First-principles data

EtI adsorbed on β-Si3N4(0001) with 6.0 NH2 and 6.0 NH per nm², non-dissociative adsorption, θ = 0.67 nm⁻² by RPBE-D3//r²SCAN+rVV10 (remark: not checked against measurements) => energy of adsorption, negative when adsorption is favorable -0.47 eV
hexafluoroacetylacetone (enol) adsorbed on 4H-SiC(0001), with one H on each top Si atom, non-dissociative adsorption, θ = 1.02 nm⁻² by ωB97M-V//r²SCAN+rVV10 (remark: not checked against measurements) => energy of adsorption, negative when adsorption is favorable -0.51 eV
atomic N adsorbed on hydroxylated wurtzite ZnO(10-10), with 3.0 terminal OH, 3.0 bridging OH and 3.0 H2O per nm², θ = 0.75 nm⁻² by r²SCAN+rVV10 (remark: not checked against measurements; at best metastable, as a reacted form is lower in r2SCAN+rVV10; a bond of the surface opens) => energy of adsorption, negative when adsorption is favorable -0.96 eV, adsorption energy referenced to half a gas-phase N₂ molecule 3.83 eV
Ga(iPr)3 adsorbed on hydroxylated α-Al2O3(0001), with 15.3 bridging OH per nm², non-dissociative adsorption, θ = 0.73 nm⁻² by RPBE-D3//r²SCAN+rVV10 (remark: not checked against measurements) => energy of adsorption, negative when adsorption is favorable -1.03 eV
MoF₆ adsorbed on the Mo(110) surface precovered with 23.2 × 10^14 B atoms/cm², 1.12 nm² surface supercell by r²SCAN+rVV10//rev-vdW-DF2 (remark: the same calculation in rev-vdW-DF2 missed its lab check on clean surfaces) => E_ad (negative = bound) -0.44 eV
SiH3(NMe2) adsorbed on Si(111), with one H on each top Si atom, non-dissociative adsorption, θ = 0.87 nm⁻² by ωB97M-V//r²SCAN+rVV10 (remark: not checked against measurements) => energy of adsorption, negative when adsorption is favorable -0.37 eV
NH₃ adsorbate on Rh(111) precovered with ethylcyclopentadienyl at an areal density of 1.9 nm⁻², 1.57 nm² surface supercell by r²SCAN+rVV10//rev-vdW-DF2 (remark: the same calculation in rev-vdW-DF2 missed its lab check on clean surfaces; the slab's lower magnetic state isn't used) => E_ad (negative = bound) -0.83 eV
HBr/m-HfO₂(1̄11) (clean surface), non-dissociative adsorption, θ = 0.76 nm⁻² by HSE06-D3//r²SCAN+rVV10 (remark: not checked against measurements; at best metastable, as a reacted form is lower in r2SCAN+rVV10) => energy of adsorption, negative when adsorption is favorable -0.53 eV